crystal & space group & method & cell volume per atom [Å³ per atom] \\
\hline
Ga2Zr6SO & Fm-3m, no. 225 & SevenNet-0 (machine-learned potential) & 19.6 \\
In3Ga2BP6 & P3m1 & PET-OMAD-S (machine-learned potential) & 21.2 \\